Computed values

PBEsol gives triclinic CdGa2Se3Te (P1, No. 1) an electron effective mass m* of 0.12 m₀.
N12 predicts that Al4Te2SeS (R3m) has an electron effective mass m* of 0.49 m₀.
EV93 predicts that monoclinic ordered Sr0.5Ca0.5ZnTeO5 (C2, No. 5) has an electron effective mass m* of 0.39 m₀.
vdW-DF3-opt2 predicts that tetragonal Ca2Na2SeTeF2 (P4mm, No. 99) has an electron effective mass m* of 0.31 m₀.
r2SCAN gives monoclinic Rb3Cr3Se5S (Cm, No. 8) (remark: doubtful) an electron effective mass m* of 0.48 m₀.
PBEsol gives monoclinic ordered Mg0.4Cd0.2Hg0.2Zn0.2Te (Cm, No. 8) an electron effective mass m* of 0.09 m₀.
AK13 gives tetragonal KAgAl2S4 (I-42m, No. 121) an electron effective mass m* of 0.54 m₀.
r2SCAN predicts that tetragonal Ga3Al2N2P3 (I-4m2, No. 119) has an electron effective mass m* of 0.16 m₀.